First-principles data

1. GaAs (F-43m), ordered substitutional alloy with Se occupying 1/8 of the As sites, modeled as electrically neutral Ga8As7Se in a F-43m cell: RPBE average lattice parameter a referred to the host unit cell 5.863 Å
2. amorphous In2O3, O atom (bonded to 3 In; 3.34 Å from the defect) at interstitial H (charge -1; as a hydroxyl; nearest metals In at 2.4 Å, In at 2.6 Å, In at 2.6 Å, In at 2.9 Å and In at 2.9 Å): HSE06 on r2SCAN geometries (remark: such values missed their lab check; a learned potential made the glass; it may ionize in a larger cell; metals trap two of the electrons, and in HSE06 such forms are almost never as stable as charge +1; includes a lasting rearrangement of the glass) nuclear quadrupole coupling constant C_Q of ¹⁷O 4.48 MHz
3. ferroelectric orthorhombic HfO2, Y on the Hf site adjacent to C on the O site, defect charge +1, O site with CN = 3, C1 point symmetry: RPBE at r2SCAN's lattice average C–O bond length over 2 bonds to the defect C 1.523 Å
4. orthorhombic IrSi (Pnma), Na_i diffusion, cell setting with b < a < c: r2SCAN (remark: not checked against measurements) energy barrier for migration parallel to [010] 1.92 eV, E_m (3D) 2.26 eV, solution energy at the highest saddle point, relative to bulk Na 5.07 eV, relative energy of the true interstitial configuration, referenced to the most stable configuration with the atom on a host site 1.18 eV, direct interstitial hopping barrier (no intermediate substitutional configuration) 1.08 eV
5. intermediate along the aqueous pathway breaking the Si–N bond of the Si3N4 model cluster Si(OH)3-NH2 with HF, 6 further explicit waters, etchant at 1 mol/L, associative path; at this point: adduct: ωB97M-V/SMD//B3LYP-D4 Si(central)–N(leaving) Wiberg index 0.42, charge of the central Si in Knizia's intrinsic atomic orbital scheme 1.90 e, IAO partial charge of the leaving nitrogen atom -0.76 e, WBI of the newly formed Si–F bond 0.51
6. β-ZrF4(100) surface, ligand transfer F* + SiHCl(CH3)2 → Cl* + SiHF(CH3)2, which hands Cl to a top Zr atom (originally bonded to 6 F), surface area of 1.54 nm² per cell: rev-vdW-DF2//r2SCAN+rVV10 (remark: r2SCAN+rVV10 missed its lab check on barriers; a more strongly bound state lies off this path) overall activation energy with desorption included, taken as the largest climb from any state to a later one 0.82 eV
7. (101) surface of α-cristobalite SiO2 with a single-silanol density of 4.9 nm⁻², C atom (bonded to H and 3 C; one of 3 alike) of intact adsorbed Al(iBu)3, 0.61 nm⁻² coverage: PBEsol ΔSCF on r2SCAN+rVV10 geometries (remark: not checked against measurements) core-level C 1s binding-energy shift (relative to C bonded to H and 3 C in gaseous Al(iBu)3) -0.66 eV
8. clean Au(100) surface after uptake of 3.0 Cl atoms/nm², surface area of 1.34 nm² per cell: RPBE//r2SCAN+rVV10 (remark: r2SCAN+rVV10 missed its lab check on level shifts) E_vac − E_F 5.56 eV, modification-induced work function change, ΔΦ 0.71 eV